Simulation summary

We ran PBE on chalcopyrite CuInSe2 in I-42d, tetragonal (at 2 GPa) and found that its change in volume is -3.384 %.

We ran PBEsol on Na2 Nb1 O6 Ta1 in R3, rhombohedral ([1-100]–[0001] shear strain: +1.5%) and found that its energy relative to the unstrained cell is 0.245 meV/atom and its shear stress is 0.405 GPa.